Crystal & Symmetry & Method & Elastic shear modulus [GPa] & Young's modulus [GPa] \\
\hline
monoclinic Ni(NO$_{3}$)$_{2}$ & P2$_{1}$/c & r2SCAN+U+rVV10 & 31 & 76 \\